Calculated properties

At the r2SCAN on r2SCAN+rVV10 geometries level, 2H-MoSe2 (P63/mmc) with O on 1% of the Se sites (3.2×10²⁰ cm⁻³) (bulk layered crystal, periodic array of neutral dopants, at the undoped r2SCAN+rVV10 lattice, no spin-orbit coupling) (remark: not checked against measurements) shows an energy of the conduction valley at 0.25 of the way from K to H relative to the band edge (undoped host) of 0.179 eV, a change on doping in the energy of the conduction valley at 0.25 of the way from K to H relative to the band edge of -0.040 eV, a depth of the valence valley at K below the valence band edge (undoped host) of 0.322 eV and a change on doping in the depth of the valence valley at K below the valence band edge of 0.030 eV.